YNi4P2 (yttrium nickel phosphide) in P4_2/mnm was studied in PBEsol, where its density equals 7.32 g/cm³, its energy above competing phases equals -6 meV/atom and its states at Fermi level equals 0.71 per eV per atom.
Within r2SCAN, the (010) facet of PtGeS in Pca2_1 is found to have an ionization energy of 5.85 eV.